{"formula": "one Fe atom adsorbed on free-standing monolayer h-BN perforated by a six-atom (one-ring) hole", "case": "as adsorbed, periodic sheet model with 66 atoms", "xc": "r2SCAN+rVV10", "highest filled level relative to the vacuum (on the atom's side) [eV]": -5.21, "lowest empty level relative to the vacuum (on the atom's side) [eV]": -3.57}
{"formula": "In-Ga-Zn oxide (amorphous, 1:2:1 metal atomic ratio)", "case": "Zn atom (neighbours O at 1.95, 1.95, 1.96 and 1.97 Å; H at 1.94 Å; nearest metal Ga at 3.07 Å; 1.94 Å from the defect) at interstitial H (charge 0; as H on metal; nearest metals Zn at 1.9 Å, Ga at 2.7 Å, Ga at 3.0 Å, Ga at 3.2 Å and Zn at 3.4 Å)", "xc": "HSE06 on r2SCAN geometries", "remark": "a learned potential made the glass; the structure isn't a minimum in HSE06; this form is never the stable one in HSE06", "net s spin on the atom (in its PAW sphere) [electrons]": -0.008, "net p spin on the atom (in its PAW sphere) [electrons]": -0.002, "net d spin on the atom (in its PAW sphere) [electrons]": 0.036}
{"formula": "MoO2Br2 on the (110) surface of molybdenum precovered with 3.6 bromine atoms per nm²", "case": "slab area 1.12 × 10⁻¹⁴ cm² per cell", "xc": "rev-vdW-DF2", "remark": "the layer rearranges into a higher form than its reference, and a lower one may exist; it may split as it lands", "net Bader charge on the adsorbate [e]": -2.27, "work function change on adsorption [eV]": -0.05, "highest harmonic wavenumber of the adsorbate [cm-1]": 525}
{"formula": "HfZrO4", "sg": "P21", "case": "Si on Hf's site, an ordered alloy", "xc": "r²SCAN", "unpaired electrons (charge 0)": 0.0, "unpaired electrons (charge -1)": 1, "unpaired electrons (charge -2)": 0.0, "local moment on the Si atom (charge -1, in its PAW sphere) [μB]": 0.34}
{"formula": "A15 AlMo3", "case": "relaxed using the r2SCAN functional", "xc": "r2SCAN + SOC", "mean Fermi velocity [×10⁵ m/s]": 5.15}
{"formula": "(221)[1-10] symmetric tilt boundary of C11b-WSi2", "xc": "PBEsol", "remark": "not checked against measurements", "work of separation [J/m²]": 3.64}
{"formula": "the gas-phase dissociation Hf(CF3)(OMe)3⁻ → Hf(OMe)3⁻ + CF3", "xc": "ωB97M-V//ωB97X-D3(BJ)", "remark": "not checked against measurements; the ion is at best metastable; a dipole-bound anion wouldn't show in this basis", "dissociation energy at 0 K [eV]": 3.29}
{"formula": "electron-impact cracking of Fe(CO)3(PH3) gas to Fe(CO)2(PH3)⁺ + CO + 2e⁻", "xc": "PBE0-D3(BJ)//ωB97X-D3(BJ)", "remark": "not checked against measurements; a ground state's spin is unsure", "thermochemical threshold energy at 0 K [eV]": 7.84}